Computed values

crystal & symmetry & system & method & remark & vacuum work function [eV] \\
\hline
VTa2NbC4 & R3m & (11-20) surface, 4.6 Å film & HSE06 & - & 4.06 \\
ErIr2Si2 & I4/mmm & (100) face, 4.0 Å film & HSE06 & doubtful & 4.51 \\
NiPtTiZn & I-4m2, no. 119 & (100) slab, 5.7-Å-thick slab & rMS-RPBEl & - & 4.19 \\
Al$_{3}$CuPd$_{4}$ & P4/mmm, no. 123 & (110) slab, 6.4-Å-thick slab & HSE06 & - & 4.80 \\
W4Pt5Cu & P4/mmm & (101) surface, 10.8 Å film & PBEsol & - & 4.86 \\
Ta3Pd & Cmmm & (100) surface, 3.4 Å film & HSE12s & - & 4.32 \\
ordered Hf$_{0.25}$Zr$_{0.5}$Ti$_{0.25}$N & P4mm, no. 99 & (110) slab, 4.5-Å-thick slab & r2SCAN+SOC & - & 2.65 \\
Ti3Ni5 & P4/mmm & (110) surface, 4.3 Å film & HSE06 & - & 4.13 \\
Ni$_{5}$Si & P-62m, no. 189 & (10-10) slab, 14.7-Å-thick slab & PBEsol & - & 4.74 \\
NbPtGe & Pnma & (001) surface, 7.5 Å film & PBEsol & - & 4.48 \\
MnSiSr & P4/nmm, no. 129 & (100) slab, 7.9-Å-thick slab & LDA & - & 3.01 \\
Ti2RhSi2 & P4/mbm & (100) surface, 12.2 Å film & r2SCAN & - & 4.14 \\
LiCeCu$_2$P$_2$ & - & (11-20) film, ca. 8 Å thick, outermost cerium exchanged for lutetium & BEEF-vdW & - & 3.92 \\
SrMgGa4 & P6/mmm & (10-10) surface, 11.8 Å film & PBEsol & - & 4.16 \\
TiW$_{3}$ & R-3m, no. 166 & (0001) slab, 3.7-Å-thick slab & HSE06 & - & 3.68 \\
InMg$_{5}$Pt$_{6}$ & Immm, no. 71 & (001) slab, 12.5-Å-thick slab & r2SCAN & - & 4.24 \\